Simulation summary

Q: What does PBEsol give for Co₄Si [I4/m] (spins ferromagnetic)?
A: The E_f is -0.26 eV/atom.